{"formula": "(10-10) La6ZnBi2 surface", "sg": "P-62m", "case": "15.0-Å-thick slab", "xc": "HSE06", "calculated band gap [eV]": 0.00}
{"formula": "Co3Pt5", "sg": "P4/mmm", "case": "Pd-for-Pt substitution (site 3 of 3), with 20% palladium", "xc": "HSE12s", "density of states within about 0.4 eV of the Fermi level [states/eV per atom]": 0.309, "spin polarisation near the Fermi level [%]": -14.29, "net spin moment of the cell [μB]": 8.483, "largest spin moment on one atom [μB]": 2.640}
{"formula": "PuBi", "sg": "Fm-3m", "case": "W-for-Pu substitution, 1/16 substitution", "xc": "PBEsol", "remark": "doubtful", "net spin moment of the cell [μB]": 78.34}
{"formula": "Fe3GaAl2", "sg": "P4/mmm", "case": "Co-for-Fe substitution (14-fold site), 1/12 substitution", "xc": "PBEsol", "lattice constant a [Å]": 2.850, "lattice constant c [Å]": 8.514, "mean distance from the doped site to its 14 nearest neighbours [Å]": 2.626, "change in volume per atom [%]": -0.230}
{"formula": "scheelite-type SrMoO4", "case": "Cd-for-Sr substitution, 1/4 substitution", "xc": "r2SCAN", "substitution energy [eV]": 5.35}
{"formula": "Sc6Sn2O", "sg": "Fm-3m", "case": "neutral Sc monovacancy, periodic cell with 36 atoms", "xc": "HSE06", "density of states within about 0.4 eV of the Fermi level [states/eV per atom]": 0.884}
{"formula": "beta-V2O5", "sg": "P21/m", "case": "Sc-for-vanadium substitution (4-fold site), 1/8 substitution", "xc": "r2SCAN+D3(BJ)", "lattice constant a [Å]": 6.269, "lattice constant b [Å]": 3.580, "lattice constant c [Å]": 7.179, "mean distance from the doped site to its 4 nearest neighbours [Å]": 2.009, "change in volume per atom [%]": 2.574}
{"formula": "famatinite Cu3SbS4", "case": "N-for-S substitution, with 25% nitrogen", "xc": "LDA", "density of states within about 0.4 eV of the Fermi level [states/eV per atom]": 0.502}
{"formula": "Heusler TiCu2Al", "case": "Si-for-Al substitution, 1/8 substitution", "xc": "r2SCAN+SOC", "substitution energy [eV]": 0.64}
{"formula": "RhTeBr", "sg": "P3m1", "case": "sheet, 1 layer", "xc": "LDA+SOC", "cleavage energy [J/m2]": 0.18}
{"formula": "(110) Fe3Co2 surface", "sg": "P4/mmm", "case": "7.9-Å-thick slab", "xc": "r2SCAN+rVV10", "remark": "doubtful: it includes the strain energy of another functional's geometry", "surface energy [J/m2]": 3.01}
{"formula": "BaSbAs2", "sg": "C2/m", "case": "neutral H interstitial, periodic cell with 32 atoms", "xc": "PBEsol", "density of states within about 0.4 eV of the Fermi level [states/eV per atom]": 0.257}
{"formula": "Ba2AuN2", "sg": "C2/c", "xc": "PBEsol", "volume [Å³/atom]": 23.6}
{"formula": "(100) Au8Sb surface", "sg": "I4/mmm", "case": "8.9-Å-thick slab", "xc": "MS0", "remark": "doubtful: it includes the strain energy of another functional's geometry", "surface energy [J/m2]": 0.84}
{"formula": "CrSeBr", "sg": "Pmmn", "xc": "r2SCAN+rVV10", "remark": "without LO-TO splitting", "top optical phonon [cm-1]": 303}
{"formula": "HgIn2PbI3Cl", "sg": "Cm", "xc": "LDA", "remark": "doubtful: it includes the strain energy of another functional's geometry", "energy of mixing from HgIn2PbCl4 and HgIn2PbI4 in the C2/m structure [meV/atom]": -16.46}
{"formula": "Cr2PdTe6", "sg": "P-31m", "case": "2D form, 1 monolayer", "xc": "HSE06", "work function [eV]": 5.43}
{"formula": "Ga2Al2NP3", "sg": "P1", "case": "neutral Ga-on-P antisite defect (site 2 of 3), relative to the pure elements, supercell of 32 atoms", "xc": "r2SCAN+D3(BJ)", "defect formation energy [eV]": 3.08}
{"formula": "Mg2Zn2Te3Se", "sg": "Pm", "xc": "PBEsol", "energy of formation [eV/atom]": -0.67}
{"formula": "CdZn7SeTe7", "sg": "P1", "case": "neutral Zn monovacancy (site 1 of 7), relative to the pure elements, supercell of 32 atoms", "xc": "LDA", "remark": "doubtful: it includes the strain energy of another functional's geometry", "defect formation energy [eV]": 1.99}
{"formula": "(010) Au3Cu2In surface", "sg": "Cmmm", "case": "19.4-Å-thick slab", "xc": "PBEsol", "density of states within about 0.2 eV of the Fermi level [states/eV per atom]": 0.316}
{"formula": "Mg2AgAlS4", "sg": "I-42m", "case": "(100) surface, 14.2 Å film", "xc": "HSE06", "calculated smallest direct gap [eV]": 2.634}
{"formula": "Ca3Pd2Au", "sg": "P4/mmm", "xc": "r2SCAN+SOC", "remark": "doubtful", "density of states within about 0.2 eV of the Fermi level [states/eV per atom]": 0.378}
{"formula": "RbClF", "sg": "I4/mmm", "case": "(100) surface, 7.9 Å film", "xc": "vdW-DF-cx", "calculated smallest direct gap [eV]": 1.610}
{"formula": "(010) Sr2Pt2InSn3 surface", "sg": "Cm", "case": "6.6-Å-thick slab", "xc": "PBEsol", "density of states within about 0.2 eV of the Fermi level [states/eV per atom]": 0.543}
{"formula": "(11-20) CaZnGe surface", "sg": "P-6m2", "case": "4.2-Å-thick slab", "xc": "r2SCAN", "density of states within about 0.2 eV of the Fermi level [states/eV per atom]": 0.330}
{"formula": "TaRuCu4", "sg": "F-43m", "xc": "PBEsol", "energy of formation [eV/atom]": -0.02}
{"formula": "Fe2Co2Ni3Au5", "sg": "Cm", "xc": "HSE06", "net moment [μB/atom]": 1.13}
{"formula": "(100) PbO2 surface", "sg": "Pnma", "case": "16.3-Å-thick slab", "xc": "MS-B86bl", "remark": "doubtful: it includes the strain energy of another functional's geometry", "surface energy [J/m2]": 0.36}
{"formula": "Ge3Se4", "sg": "C2/m", "case": "(010) surface, 7.4 Å film", "xc": "PBEsol", "surface energy [J/m2]": 0.32}
{"formula": "MgMo2Si2", "sg": "P4/mbm", "case": "neutral O interstitial, periodic cell with 30 atoms", "xc": "PBEsol", "density of states within about 0.4 eV of the Fermi level [states/eV per atom]": 0.331}
{"formula": "MgPtSn", "sg": "P-62m", "xc": "PBEsol", "energy of formation [eV/atom]": -0.64}